Simulation summary

formula; symmetry; functional; SOC-induced band gap narrowing (HSE06) [eV]
Bi4As2S3; R-3m, no. 166; HSE06 with spin-orbit coupling; 0.00